DFT results

* Ca₈BiSb₅ [I-4], neutral antisite Bi on the Ca sublattice (site 2 of 2), 28 atoms per supercell: HSEsol DOS within ~0.4 eV of EF 0.475 states/eV per atom